1. Si (silicon), N at an interstitial site, charge 0, Cs symmetry, local vibrational mode: the highest of 4: HSE06 at r²SCAN's lattice harmonic vibrational frequency (64-site supercell, single k-point) 906 cm^-1